Calculated properties

compound; space group; system; method; remark; total magnetic moment per atom [μ_B/atom]
LaPt2Ni3; No. 191; -; r²SCAN; -; 0.30
YMn2Ga4; No. 139; (101) slab, film 12.1 angstroms in thickness; r2SCAN+rVV10; -; 1.01
RhPt2Zn; I4/mmm; (100) surface, 7.7 Å film; HSEsol; -; 0.23
Mn2SbVO6; No. 14; (010) slab, film 5.4 angstroms in thickness; r2SCAN+rVV10; not the ground state; 1.00
CrCo5; Amm2; (010) surface, 7.4 Å film; r²SCAN; doubtful; 1.32
SrMg2Ir2; -; film, in (100) orientation,, ca. 11 Å thick, in the ordered crystal's own setting, outermost Ir sites occupied by Ru; HISS; -; 0.25
TaCo5; No. 65; -; r²SCAN; -; 1.08
VSe2; Cmce; sheet, 2 layers; HSE06+D3(BJ); -; 0.33
LaScNi2Si2; -; (11-20) film, about 8 Å thick (on the ordered crystal's own axes), with Ce for the outermost La; PBEsol; doubtful; 0.06
MnFe3Ni; No. 107; -; HSE06; -; 2.59
Co2Pt2Ni5; C2/m; -; HSE12; doubtful: the cell isn't fully relaxed; 1.12
ZrMnPt2; I4/mmm; (100) surface, 6.0 Å film; LDA; -; 1.02
Rb2PuCl6; No. 164; (10-10) slab, film 12.5 angstroms in thickness; PBEsol+SOC; -; 0.41
LaTiGe; No. 129; (100) slab, film 4.1 angstroms in thickness; PBEsol+SOC; -; 0.37
NpSb; Fm-3m; -; r2SCAN-L; -; 1.96
scheelite-type KRuO4; -; -; PBEsol; -; 0.17
Ta2NbCo9; No. 166; (0001) slab, film 18.5 angstroms in thickness; PBEsol; -; 0.25
HfTi7Ta4Fe4; C2/m; -; r²SCAN; -; 0.13
Fe3Ni2; No. 53; (100) slab, film 6.0 angstroms in thickness; LDA; -; 1.91
LaFeSi2; No. 63; (001) slab, film 4.0 angstroms in thickness; r²SCAN; -; 0.54
Fe2Al; No. 164; (0001) slab, film 12.7 angstroms in thickness; r²SCAN; -; 1.66
Heusler ZrCo2Al; -; (110) slab, film 6.4 angstroms in thickness; LDA; -; 0.00
LaCe3In2Ge4; No. 38; -; PBEsol; -; 0.18
UAu2Al2; No. 67; (110) slab, film 4.3 angstroms in thickness; r²SCAN; "not the ground state; doubtful: this method may have relaxed the cell to another structure than the given one"; 0.63
MnB4; No. 58; (010) slab, film 16.0 angstroms in thickness; r²SCAN; doubtful; 0.19
TiMnS4; P2/m; -; rVV10; -; 0.49
NbVO4; No. 63; -; PBEsol+SOC; -; 0.33
Mg2Eu; -; film, in (10-10) orientation,, t ≈ 11 Å, outermost Eu atoms replaced with Sr; r²SCAN; -; 1.32
VWFe2; No. 123; (110) slab, film 3.9 angstroms in thickness; LDA; -; 0.20
LaNiO3; No. 15; (010) slab, film 5.4 angstroms in thickness; HISS; -; 0.20
tetragonal Sr2CoWO6; -; (100) slab, film 11.0 angstroms in thickness; LDA; not the ground state; 0.30
CoPt4Pd; No. 123; -; WC; -; 0.49